First-principles data

formula & symmetry & case & method & remark & result \\
\hline
Ag2ZnTiS2Te2 & Fmm2 & - & r²SCAN & without LO-TO splitting & highest Γ-point phonon frequency 383 cm-1 \\
C2SiTi2V & P-6m2 & - & GGA-PBEsol & without LO-TO splitting & highest Γ-point phonon frequency 690 cm-1 \\
HgS4SeZn4 & Imm2 & - & GGA-PBEsol & - & bulk modulus B0 72 GPa \\
C3Si2Ti & P3m1 & pressurized to 10 GPa & r²SCAN & - & calculated VBM–CBM gap 1.21 eV \\
ilmenite O3SnZn & - & - & GGA-PBEsol & - & lowest Γ-point phonon frequency excluding acoustic modes (imaginary reported as negative) 113.2 cm-1 \\
Cu3Ga2O6Sc & P-3m1 & - & GGA-PBEsol & - & static dielectric constant ε0 11.5 \\
AgLiNbO6Ta & R3 & - & HSE06 & - & ρ 6.951 g/cc; average distance from each atom to its closest neighbor 1.969 angstrom; length of lattice vector a 5.373 angstrom; unit-cell parameter c 13.89 angstrom; mean Ta–neighbor distance (6 nearest neighbors) 2.001 angstrom; mean Nb–neighbor distance (6 nearest neighbors) 1.995 angstrom \\
Ga3Rh2Ru & P4/mmm & - & GGA-PBEsol & - & lowest Γ-point phonon frequency excluding acoustic modes (imaginary reported as negative) 83.12 cm-1 \\
BaMgW2O8 & I-4m2 & - & r2SCAN+rVV10 & - & electron band mass 0.90 mₑ \\
Au2Ge2Y & I4/mmm & pressurized to 9 GPa & HSE06 & without LO-TO splitting & highest Γ-point phonon frequency 329 cm-1 \\
Lu2C3N6 & R32 & +1.5% biaxial strain in the (10-10) plane & AM05 & - & strain energy per atom 3.349 meV atom⁻¹; ⟨σ∥⟩ (tension positive) 2.501 GPa \\
S2Se2TiW & P3m1 & - & rVV10 & without LO-TO splitting & highest Γ-point phonon frequency 379 cm-1 \\